First-principles data

We ran r2SCAN meta-GGA on ε-W2C and found that its field gradient Vzz (W) is -15.5 ×10²¹ V/m² and its field gradient's asymmetry (W) is 0.35. When the silver copper tin telluride AgCu2SnTe4 (space group #121) is calculated with r2SCAN+rVV10, the mean Bader charge (Ag) is 0.10 e, the mean Bader charge (Cu) is 0.22 e, the mean Bader charge (Sn) is 0.75 e and the mean Bader charge (Te) is -0.32 e. When intermetallic Au3Zn5 (space group #65) is calculated with r2SCAN meta-GGA, the states at Fermi level with spin-orbit coupling is 0.24 per eV per atom. We ran r2SCAN meta-GGA on NaAl5Ti2O12 (space group Pbam) and found that its mean Bader charge (Na) is 0.89 e, its mean Bader charge (Al) is 2.58 e, its mean Bader charge (Ti) is 2.33 e and its mean Bader charge (O) is -1.54 e. We ran r2SCAN meta-GGA on monoclinic alite (Ca3SiO5) (space group #8) and found that its density is 3.19 g/cm³. Measurements on Ca3SiO5 (hexagonal, R3m) find a density of 3.224 g/cm³. We ran r2SCAN meta-GGA on the lanthanum zinc gallium silicide La2Zn4GaSi3 (space group #115) and found that its colour CIELAB (L*) is 80, its colour CIELAB (a*) is 1, its colour CIELAB (b*) is 0.00 and its colour CIELAB (C*) is 1. When the strontium lanthanum antimonide Sr2LaSb2 (space group #164) is calculated with r2SCAN+rVV10, the mean interband ε2 from 800 to 2500 nm is 4.9. When KNiFe(PO4)2 (space group #14) is calculated with HSE06 hybrid DFT, the sizes of the largest moments within atomic spheres (Fe) is 3.97 μB, the sizes of the largest moments within atomic spheres (Ni) is 1.73 μB and the sizes of the largest moments within atomic spheres (O) is 0.10 μB.